Computed values

amorphous Al2O3 surface bearing 7.2 OH groups per nm², reaction CH3S* + H* → MeSH at a full inhibitor layer of methanethiol (bound by MeSH + OH* → CH3S* + H2O; 4.5 per nm²), slab cell with a surface area of 1.11 nm² / r2SCAN+rVV10 (remark: an unconfirmed saddle; one patch of a glass that a learned potential made; the slab has a lower form) / Bader charge of the reacting Al atom at the transition state: 2.56 e / Bader charge of the reacting O atom at the transition state: -1.63 e / Bader charge of the reacting H atom at the transition state: 0.27 e / Bader charge of the reacting S atom at the transition state: -0.39 e